Simulation summary

With r²SCAN, we obtain for TiMoP₄ (Cm) a calculated density of 4.93 g/cm³, a decomposition energy (negative if stable) of 63 meV/atom, an atomisation energy per atom of 4.66 eV/atom and a DOS(E_F) of 0.05 per eV per atom.